First-principles data

Si, B-S pair (B_Si–S_Si), charge 0, spin 1/2, about C3v symmetry, nucleus: Si with 4 Si at 2.35 to 2.38 Å, 3.79 Å from the atom with the most spin, mean of 6 alike / r²SCAN on HSE06 geometries (remark: probably depends on the cell's size; the isotropic part lacks core polarization) / isotropic hyperfine interaction with the ²⁹Si nucleus -9.59 MHz / axial component b of the ²⁹Si hyperfine tensor (A∥ = a + 2b) -1.08 MHz